First-principles data

- β-Ga2O3 (space group C2/m), F on O's site next to a vacancy of Ga, charge -1, spin 1/2, on the Ga site with 4 O at a mean 1.84 Å and the O site with 3 Ga at a mean 1.91 Å, about Cs symmetry, nucleus: Ga with 6 O at 1.96 to 2.04 Å, part of the defect, 3.71 Å from the atom with the most spin: DD-PBE0 on HSE06 geometries (remark: the isotropic part lacks core polarization) isotropic hyperfine parameter a(⁶⁹Ga) -1.75 MHz, anisotropic part (A∥ − a_iso)/2 of the ⁶⁹Ga hyperfine interaction 0.38 MHz
- wurtzite gallium nitride (space group P6₃mc), V_Ga–V_N, charge +3, spin 3/2, about Cs symmetry, nucleus: Ga with 4 N at 1.93 to 1.95 Å, 1.93 Å from the atom with the most spin, mean of 2 alike: r2SCAN on HSE06 geometries (remark: a state with opposed spins is lower; the ground state is unsure; the isotropic part lacks core polarization; in a test radical the isotropic part was over 25% off the all-electron value) isotropic hyperfine parameter a(⁶⁹Ga) -39.3 MHz, anisotropic part (A∥ − a_iso)/2 of the ⁶⁹Ga hyperfine interaction -0.42 MHz